[r2SCAN on r2SCAN+rVV10 geometries] bare monoclinic HfO2(001), surface Hf atom (bonded to 4 O, and to C of the adsorbate; 0.8 Å below the adsorbate-free surface's top heavy atom) beside reacted AlEt3 (split into C4H10Al (on Hf and O) and C2H5 (on Hf)), coverage 0.95 per nm² (remark: the surface is metastable, as it has a lower form; other products may be lower): ground-state QTAIM charge of Hf = 2.49 e, Hf Bader charge (core-hole state, incl. hole charge) = 2.58 e